First-principles data

r2SCAN+rVV10 predicts that glassy K₂O-doped SiO₂ (13 mol% K₂O) (remark: a learned potential made the glass; this method failed its lab check; its conductivities tend to be low) has a thermal conductivity (Allen-Feldman, 100 K) of 0.379 W/(m K), a thermal conductivity (Allen-Feldman, 150 K) of 0.507 W/(m K), a thermal conductivity (Allen-Feldman, 200 K) of 0.597 W/(m K), a thermal conductivity (Allen-Feldman, 250 K) of 0.663 W/(m K), a thermal conductivity (Allen-Feldman, 400 K) of 0.781 W/(m K) and a thermal conductivity (Allen-Feldman, 500 K) of 0.825 W/(m K). r2SCAN+rVV10 predicts that amorphous Sb20As13Se56S11 (remark: a learned potential made the glass; this method failed its lab check; its conductivities tend to be low) has a thermal conductivity (Allen-Feldman, 600 K) of 0.145 W/(m K). r2SCAN meta-GGA predicts that amorphous Hf70Al23Si7 oxide (remark: a learned potential made the glass) has a zero-frequency dielectric constant of 15.017. r2SCAN+rVV10 predicts that glassy Se₆₂As₁₈Ge₁₄Ga₆ (remark: a learned potential made the glass; its conductivities tend to be high) has a Cahill-Pohl minimum thermal conductivity at 300 K of 0.28 W/(m K), a high-temperature limit of the Cahill-Pohl minimum thermal conductivity of 0.28 W/(m K), a longitudinal speed of sound of 2.29 km/s and a transverse elastic wave velocity of 1.25 km/s. r2SCAN+rVV10 predicts that glassy Al₂O₃/In₂O₃-doped ZnO (18.9 mol% Al₂O₃ and 3 mol% In₂O₃) (remark: a learned potential made the glass) has a harmonic lattice specific heat CV at 500 K of 0.645 J g⁻¹ K⁻¹ and a harmonic lattice specific heat CV at 600 K of 0.667 J g⁻¹ K⁻¹. r2SCAN+rVV10 predicts that amorphous Ti71Zr29 oxide (remark: a learned potential made the glass) has a clamped-ion relative permittivity of 5.30 and a zero-frequency dielectric constant of 27.9. r2SCAN meta-GGA gives amorphous Co57Ni27B16 (remark: a learned potential made the glass; some cells are partly ordered) a material density of 8.49 g/cm3. HSE06 hybrid DFT gives O vacancy in amorphous SnO2 (remark: this method missed its lab check; a learned potential made the glass) a std. dev. over sites, vertical level vs. VBM, 0 → +1 of 0.36 eV.